{"formula": "monoclinic W2Mo3Si3", "sg": "C2/c", "case": "Bi-on-Si substitution (Bi_Si) (next to 4 Mo, 2 Si and 4 W), 1 in every 12 substituted", "xc": "r²SCAN", "substitution energy [eV]": 5.89}
{"formula": "trigonal W2SeTe3", "sg": "P3m1", "case": "neutral Te-on-Se antisite defect (Te_Se), periodic cell with 24 atoms", "xc": "PBE0", "computed widest gap near the Fermi level [eV]": 1.897, "computed gap between filled and empty levels [eV]": 1.897}
{"formula": "LiZrNbCu", "sg": "Pmm2", "case": "(010) surface, 15.2 Å film", "xc": "GGA-PBE", "work function [eV]": 3.91}
{"formula": "WMo2S6", "sg": "Cm", "case": "neutral S vacancy (site 4 of 6), 27-atom cell, from the pure elements", "xc": "GGA-PBE", "remark": "doubtful: it includes the strain energy of another functional's geometry", "formation energy [eV]": 2.46}